First-principles data

## RuCo4NiGa2 (R-3m), on the lattice of RuCo4NiAl2
r2SCAN results
N(E) within ~0.2 eV of E_F: 0.262 states/eV per atom
spin polarisation near the Fermi level: 44.04 %
highest spin magnetic moment among all atomic sites: 1.607 Bohr magnetons

## rock salt scandium monophosphide
BLYP results
bulk modulus: 87 GPa